Calculated properties

DFT-r2SCAN gives B_i at the (113) twin boundary in TiSi2 (C54) (2.79 solute atoms per nm², with a the shortest axis and c the longest) a nearest-neighbor B-Si distance (shortest) of 2.00 Å, a nearest-neighbor B-Ti distance (shortest) of 2.40 Å, a net Bader charge of the B solute atom of -2.07 e and an expansion normal to the boundary relative to the clean boundary of 0.02 Å.